First-principles data

Crystal; Symmetry; Functional; Result
Ta2Co3Ge; P63/mmc, no. 194; r²SCAN; "D_calc 13.07 g/cm3; energy above the lowest-energy combination of other phases 77 meV/atom; cohesive energy Ec 5.89 eV per atom; density of states at the Fermi level 0.89 per eV per atom"
Co2Sb2O5; P21/c; r2SCAN+U+rVV10; "D_calc 5.53 g/cm3; energy above the lowest-energy combination of other phases 84 meV/atom"
Sr2PdPt; Amm2, no. 38; r2SCAN+rVV10; "D_calc 7.57 g/cm3; energy above the lowest-energy combination of other phases 16 meV/atom; cohesive energy Ec 4.32 eV per atom; density of states at the Fermi level 0.13 per eV per atom"
V3BC2; Cmcm, no. 63; r²SCAN; "D_calc 5.76 g/cm3; energy above the lowest-energy combination of other phases 45 meV/atom; cohesive energy Ec 6.56 eV per atom; density of states at the Fermi level 0.46 per eV per atom"
RaRhCuH6; C2/m; r²SCAN; "D_calc 5.82 g/cm3; energy above the lowest-energy combination of other phases -13 meV/atom; cohesive energy Ec 3.12 eV per atom"
NbAuSn2; P1, no. 1; r²SCAN; "D_calc 9.46 g/cm3; energy above the lowest-energy combination of other phases 107 meV/atom; cohesive energy Ec 4.14 eV per atom; density of states at the Fermi level 0.55 per eV per atom"
MgHg4Zn3S8; P-4, no. 81; r2SCAN+rVV10; "D_calc 5.87 g/cm3; energy above the lowest-energy combination of other phases 35 meV/atom; cohesive energy Ec 2.82 eV per atom"
Fe5Al6; Immm, no. 71; r²SCAN; "D_calc 5.02 g/cm3; energy above the lowest-energy combination of other phases 48 meV/atom; cohesive energy Ec 4.28 eV per atom; density of states at the Fermi level 0.40 per eV per atom"
AuZn2Bi; Cm, no. 8; r2SCAN+rVV10; "D_calc 11.06 g/cm3; energy above the lowest-energy combination of other phases 20 meV/atom; cohesive energy Ec 2.56 eV per atom; density of states at the Fermi level 0.23 per eV per atom"
Cu2ZrRuO6; P1; r²SCAN; "D_calc 6.09 g/cm3; energy above the lowest-energy combination of other phases 146 meV/atom; cohesive energy Ec 5.32 eV per atom"
BaB2C2; I4/mcm, no. 140; r²SCAN; "D_calc 4.57 g/cm3; energy above the lowest-energy combination of other phases 29 meV/atom; cohesive energy Ec 6.23 eV per atom"
Sc2CrMoN5; P2/m, no. 10; r²SCAN; "D_calc 5.49 g/cm3; energy above the lowest-energy combination of other phases 88 meV/atom; cohesive energy Ec 5.80 eV per atom; density of states at the Fermi level 0.11 per eV per atom"